First-principles data

Q: What does LC-ωPBE-D3(BJ)/SMD//B3LYP-D4 with no outer waters give for the aqueous conversion of [Ni(CHO2)(H2O)5]⁺ (octahedral, triplet, ligand bound by 1 carboxyl O) to [Ni(CHO2)(H2O)4]⁺ (octahedral, triplet, ligand bound by 2 carboxyl O) (balanced by liquid water; ligand, in any protonation state: formate) (remark: not checked against measurements)?
A: The standard Gibbs energy change at 25 °C is 7.5 kJ/mol.